HgCs2Cl2F2 (I4/mmm, no. 139) | r2SCAN+rVV10 | elongation of the equilibrium shape: 1 | flatness of the equilibrium shape: 2.2 | share of the equilibrium shape on its main form of face: 53 % | mean surface energy of the equilibrium shape: 0.22 J/m² | formation energy of a 5 nm particle: -2.077 eV per atom | sphericity of the equilibrium shape: 0.81
Sc3TeS (Pnma) | r²SCAN | elongation of the equilibrium shape: 1.27 | flatness of the equilibrium shape: 1.02 | share of the equilibrium shape on its main form of face: 52 % | mean surface energy of the equilibrium shape: 0.844 J/m² | formation energy of a 5 nm particle: -1.231 eV per atom | sphericity of the equilibrium shape: 0.90
ZrLuN2 (R-3m, no. 166) | r²SCAN | elongation of the equilibrium shape: 1.01 | flatness of the equilibrium shape: 1 | share of the equilibrium shape on its main form of face: 100 % | mean surface energy of the equilibrium shape: 1.461 J/m² | formation energy of a 5 nm particle: -1.855 eV per atom | sphericity of the equilibrium shape: 0.81
AlB2-type HfB2 (P6/mmm, no. 191) | r²SCAN | elongation of the equilibrium shape: 1 | flatness of the equilibrium shape: 1.016 | mean surface energy of the equilibrium shape: 3.18 J/m² | formation energy of a 5 nm particle: -0.819 eV per atom | sphericity of the equilibrium shape: 0.94
In3Hg2Ag3Te8 (P-4, no. 81) | r2SCAN+rVV10 | elongation of the equilibrium shape: 1 | flatness of the equilibrium shape: 1.441 | share of the equilibrium shape on its main form of face: 37 % | mean surface energy of the equilibrium shape: 0.33 J/m² | formation energy of a 5 nm particle: -0.188 eV per atom | sphericity of the equilibrium shape: 0.87
La4Cu3Sb8 (I-42m) | r²SCAN | elongation of the equilibrium shape: 1.1 | flatness of the equilibrium shape: 1 | share of the equilibrium shape on its main form of face: 27 % | mean surface energy of the equilibrium shape: 0.76 J/m² | formation energy of a 5 nm particle: -0.721 eV per atom | sphericity of the equilibrium shape: 0.97
IrY2Te (R-3m, no. 166) | r2SCAN+rVV10 | elongation of the equilibrium shape: 1 | flatness of the equilibrium shape: 1.053 | mean surface energy of the equilibrium shape: 0.86 J/m² | formation energy of a 5 nm particle: -0.950 eV per atom
chalcopyrite MgGeP2 | r2SCAN+rVV10 | elongation of the equilibrium shape: 1 | flatness of the equilibrium shape: 1.04 | share of the equilibrium shape on its main form of face: 42 % | mean surface energy of the equilibrium shape: 0.97 J/m² | formation energy of a 5 nm particle: -0.222 eV per atom | sphericity of the equilibrium shape: 0.95
ZrTi5N4 (C2/m) | r²SCAN | elongation of the equilibrium shape: 1.01 | flatness of the equilibrium shape: 1.023 | share of the equilibrium shape on its main form of face: 65 % | mean surface energy of the equilibrium shape: 1.70 J/m² | formation energy of a 5 nm particle: -1.400 eV per atom | sphericity of the equilibrium shape: 0.81
Ga3PtCa (I4mm, no. 107) | r2SCAN+rVV10 | elongation of the equilibrium shape: 1.11 | flatness of the equilibrium shape: 1 | share of the equilibrium shape on its main form of face: 42 % | mean surface energy of the equilibrium shape: 1.18 J/m² | formation energy of a 5 nm particle: -0.538 eV per atom | sphericity of the equilibrium shape: 0.96
Ir2Mn (Cm, no. 8) | r²SCAN | elongation of the equilibrium shape: 1 | flatness of the equilibrium shape: 1.03 | mean surface energy of the equilibrium shape: 2.397 J/m² | formation energy of a 5 nm particle: -0.011 eV per atom | sphericity of the equilibrium shape: 0.94
Ni2CoSc8 (C2/m, no. 12) | r2SCAN+rVV10 | elongation of the equilibrium shape: 1.05 | flatness of the equilibrium shape: 1.009 | share of the equilibrium shape on its main form of face: 20 % | mean surface energy of the equilibrium shape: 1.55 J/m² | formation energy of a 5 nm particle: 0.001 eV per atom | sphericity of the equilibrium shape: 0.95
olivine-type SnCa2S4 | r2SCAN+rVV10 | elongation of the equilibrium shape: 1.13 | flatness of the equilibrium shape: 1.041 | share of the equilibrium shape on its main form of face: 37 % | mean surface energy of the equilibrium shape: 0.66 J/m² | formation energy of a 5 nm particle: -1.482 eV per atom | sphericity of the equilibrium shape: 0.93
SrPbLa8Si6O26 (P3), face: (1 0 0) | r²SCAN | elongation of the equilibrium shape: 1 | share of the equilibrium shape on {100}: 0.0 %
Ir5Ru (Cmmm, no. 65) | r²SCAN | elongation of the equilibrium shape: 1 | flatness of the equilibrium shape: 1.026 | mean surface energy of the equilibrium shape: 2.75 J/m² | formation energy of a 5 nm particle: 0.278 eV per atom | sphericity of the equilibrium shape: 0.92
Sc3K2Te6 (C2/m, no. 12) | r2SCAN+rVV10 | elongation of the equilibrium shape: 1.01 | flatness of the equilibrium shape: 1.11 | share of the equilibrium shape on its main form of face: 25 % | mean surface energy of the equilibrium shape: 0.40 J/m² | formation energy of a 5 nm particle: -1.264 eV per atom | sphericity of the equilibrium shape: 0.92
TlSn2Te3 (Immm) | r²SCAN | elongation of the equilibrium shape: 1.03 | flatness of the equilibrium shape: 1.114 | share of the equilibrium shape on its main form of face: 36 % | mean surface energy of the equilibrium shape: 0.20 J/m² | formation energy of a 5 nm particle: -0.220 eV per atom | sphericity of the equilibrium shape: 0.93
Sr2Mg3Al (P63/mmc) | r2SCAN+rVV10 | elongation of the equilibrium shape: 1 | flatness of the equilibrium shape: 1.04 | share of the equilibrium shape on its main form of face: 31 % | mean surface energy of the equilibrium shape: 0.778 J/m² | formation energy of a 5 nm particle: 0.028 eV per atom | sphericity of the equilibrium shape: 0.98
W2Y5O12 (C2/m, no. 12) | r²SCAN | elongation of the equilibrium shape: 1.15 | flatness of the equilibrium shape: 1.25 | share of the equilibrium shape on its main form of face: 49 % | mean surface energy of the equilibrium shape: 1.25 J/m² | formation energy of a 5 nm particle: -3.233 eV per atom | sphericity of the equilibrium shape: 0.90
TlPd2Se3 (P-3m1) | r2SCAN+rVV10 | elongation of the equilibrium shape: 1 | flatness of the equilibrium shape: 2.98 | share of the equilibrium shape on its main form of face: 53 % | mean surface energy of the equilibrium shape: 0.524 J/m² | formation energy of a 5 nm particle: -0.329 eV per atom | sphericity of the equilibrium shape: 0.76
GaY4N3 (P6_3/mmc, no. 194) | r²SCAN | elongation of the equilibrium shape: 1.15 | flatness of the equilibrium shape: 1 | share of the equilibrium shape on its main form of face: 36 % | mean surface energy of the equilibrium shape: 1.53 J/m² | formation energy of a 5 nm particle: -1.373 eV per atom | sphericity of the equilibrium shape: 0.96
Co6Y12Li (Im-3, no. 204) | r²SCAN | elongation of the equilibrium shape: 1 | flatness of the equilibrium shape: 1 | mean surface energy of the equilibrium shape: 1.08 J/m² | formation energy of a 5 nm particle: 0.171 eV per atom | sphericity of the equilibrium shape: 0.96
Au3Sr7 (P6_3mc, no. 186) | r2SCAN+rVV10 | elongation of the equilibrium shape: 1.09 | flatness of the equilibrium shape: 1 | share of the equilibrium shape on its main form of face: 42 % | mean surface energy of the equilibrium shape: 0.54 J/m² | formation energy of a 5 nm particle: -0.347 eV per atom | sphericity of the equilibrium shape: 0.96
Mn3Ta (P3m1, no. 156) | r2SCAN+rVV10 | elongation of the equilibrium shape: 1.05 | flatness of the equilibrium shape: 1 | share of the equilibrium shape on its main form of face: 42 % | mean surface energy of the equilibrium shape: 2.67 J/m² | formation energy of a 5 nm particle: 0.221 eV per atom | sphericity of the equilibrium shape: 0.97